γ′-Co3Nb | PBEsol (remark: without LO-TO splitting) | top zone-centre optical mode: 265 cm-1
GeSiCSn (P3m1) | r²SCAN (remark: without LO-TO splitting) | top zone-centre optical mode: 700 cm-1